Simulation summary

P2O5 in Fdd2, holes by r2SCAN + SOC (remark: The holes are so heavy that they may hop rather than move in bands, which the calculation assumes) -> maximum power factor divided by relaxation time at 300 K 9.0 ×10¹⁰ W/(m K² s), maximum power factor divided by relaxation time at 600 K 10 ×10¹⁰ W/(m K² s), maximum power factor divided by relaxation time at 900 K 10 ×10¹⁰ W/(m K² s)
LaGaTeO$_6$ in No. 163, hole carriers by r2SCAN + SOC -> maximum power factor divided by relaxation time at 300 K 19 ×10¹⁰ W/(m K² s), maximum power factor divided by relaxation time at 600 K 21 ×10¹⁰ W/(m K² s), maximum power factor divided by relaxation time at 900 K 20 ×10¹⁰ W/(m K² s)
Sr$_4$OF$_6$ in No. 137, mobile electrons by r2SCAN + SOC -> maximum power factor divided by relaxation time at 300 K 3.1 ×10¹⁰ W/(m K² s), maximum power factor divided by relaxation time at 600 K 8.6 ×10¹⁰ W/(m K² s), maximum power factor divided by relaxation time at 900 K 15 ×10¹⁰ W/(m K² s)
Ag$_2$SnTeS$_2$ in No. 44, mobile electrons by r2SCAN + SOC (remark: The undoped crystal's own electrons and holes change the coefficient by 10 μV/K or more up to 10¹⁸ per cm³ at 600 K and up to 10¹⁹ at 900 K, and the second set's often at heavier doping and lower temperature too. Those values hang on the gap, and on giving electrons and holes the same relaxation time. r2SCAN usually makes a gap too narrow. HSE06 gives these bands a gap of 0.94 eV) -> maximum power factor divided by relaxation time at 300 K 5.3 ×10¹⁰ W/(m K² s), maximum power factor divided by relaxation time at 600 K 18 ×10¹⁰ W/(m K² s), maximum power factor divided by relaxation time at 900 K 33 ×10¹⁰ W/(m K² s)
Cs2PdI2Br4 in I4/mmm, holes by r2SCAN + SOC (remark: The undoped crystal's own electrons and holes change the coefficient by 10 μV/K or more up to 10¹⁹ per cm³ at 600 K and up to 10²⁰ at 900 K, and the second set's often at heavier doping and lower temperature too. Those values, of which some even have their sign reversed, hang on the gap, and on giving electrons and holes the same relaxation time. r2SCAN usually makes a gap too narrow. HSE06 gives these bands a gap of 1.02 eV) -> (S²σ/τ)_max at T = 300 K subject to abs(S) ≥ 100 μV/K 6.9 ×10¹⁰ W/(m K² s)
Hg$_3$CdS$_4$ in No. 121, mobile electrons by r2SCAN + SOC (remark: The undoped crystal's own electrons and holes change the coefficient by 10 μV/K or more up to 10¹⁸ per cm³ at 600 K and up to 10¹⁹ at 900 K, and the second set's often at heavier doping and lower temperature too. Those values hang on the gap, and on giving electrons and holes the same relaxation time. r2SCAN usually makes a gap too narrow. HSE06 gives these bands a gap of 0.82 eV) -> maximum power factor divided by relaxation time at 300 K 0.68 ×10¹⁰ W/(m K² s), maximum power factor divided by relaxation time at 600 K 2.1 ×10¹⁰ W/(m K² s), maximum power factor divided by relaxation time at 900 K 4.4 ×10¹⁰ W/(m K² s)
BaY$_2$MgO$_5$ in No. 71, mobile electrons by HSE06 + SOC -> maximum power factor divided by relaxation time at 300 K 3.7 ×10¹⁰ W/(m K² s), maximum power factor divided by relaxation time at 600 K 10 ×10¹⁰ W/(m K² s), maximum power factor divided by relaxation time at 900 K 19 ×10¹⁰ W/(m K² s)
Na2UW2O10 in P-1, holes by HSE06 + SOC (remark: The holes are so heavy that they may hop rather than move in bands, which the calculation assumes) -> maximum power factor divided by relaxation time at 300 K 4.8 ×10¹⁰ W/(m K² s), maximum power factor divided by relaxation time at 600 K 5.4 ×10¹⁰ W/(m K² s), maximum power factor divided by relaxation time at 900 K 5.4 ×10¹⁰ W/(m K² s)